Calculated properties

Compound, Space group, System, Functional, Binding energy Eb of the lowest-energy direct exciton [eV], Lowest dipole-allowed exciton energy [eV], Refractive index n at 589 nm with electron-hole interaction
C4H6N4O3S2, P-1, -, HSE06+BSE, 1.987, 3.474, 1.868
Li3SeH, Pm-3m, +0.5% biaxial strain in the (111) plane, HSE06+BSE, 0.361, 4.641, 2.614